First-principles data

According to r2SCAN, gallium tin nitride (GaSnN$_{2}$) (#166) (external pressure of 7.5 GPa) has a volume of 11.4 Å³/atom.
According to PBEsol, intermetallic Ru$_{3}$Cu (#25) has a lowest optical phonon at the zone centre (negative if imaginary) of 129.1 cm⁻¹.
According to vdW-DF-cx, scandium gold iron oxide (ScAu$_{2}$FeO$_{4}$) (#12) (+1% (001) biaxial strain, out-of-plane dimension fixed) has a magnetic moment of 0.00 μB/atom.
According to PET-OMat-S (machine-learned potential), tantalum niobium phosphide (TaNb$_{4}$P$_{5}$) (#38) has a bulk modulus of 188 GPa.
At the PET-OMat-S (machine-learned potential) level, titanium vanadium molybdenum nitride (TiVMoN$_{3}$) (#156) shows a shear modulus (Hill average) of 115.0 GPa, a Young's modulus (Hill average) of 304.6 GPa, an elastic constant C11 of 445.2 GPa, an elastic constant C12 of 182.3 GPa, an elastic constant C13 of 232.6 GPa and an elastic constant C33 of 410.8 GPa.
According to r2SCAN, CsCl-type caesium bromide has a shear modulus (Hill average) of 9.46 GPa, a Young's modulus (Hill average) of 23.59 GPa, an elastic constant C11 of 30.63 GPa, an elastic constant C12 of 8.01 GPa and an elastic constant C44 of 8.39 GPa. As measured, CsBr (Pm-3m) has a shear modulus of 8.8 GPa (cubic, polycrystal, 293 K), a Young's modulus of 22 GPa, a C11 of 30.63 GPa (CsCl type, single crystal, 298 K, adiabatic), a C12 of 8.4 GPa (single crystal, 293 K, ultrasonic) and a C44 of 7.5 GPa (CsCl structure, single crystal, 298 K, adiabatic, ultrasonic).
At the rSCAN level, lithium lead rhenium oxide (LiPb$_{2}$ReO$_{6}$) (#225) shows an electron effective mass of 0.73 m_e.
At the PBE level, tungsten trisulphide (#74) (+2% (010) biaxial strain, out-of-plane dimension fixed) shows a density of states within about 0.2 eV of the Fermi level of 0.563 states/eV per atom.
At the PBEsol level, tantalum molybdenum nitride (TaMoN$_{2}$) (#164) (remark: doubtful: it includes the strain energy of another functional's geometry) shows a formation energy of -0.88 eV/atom.
According to HSE06@PBE, magnesium zinc oxide (Mg$_{2}$ZnO$_{3}$) (#164) (-3% axial strain along [0001] at fixed cross-section) has a calculated band gap of 5.28 eV.
According to GLLB-SC, defect chalcopyrite zinc selenogallate has a calculated smallest direct gap of 2.602 eV. In experiments on it, the band gap is 2.2 eV (defect chalcopyrite, 298 K, approximate).
At the MACE-MPA-0 (machine-learned potential) level, scandium gallium aluminum oxide (ScGa$_{2}$AlO$_{6}$) (#8) shows a volume of 10.7 Å³/atom.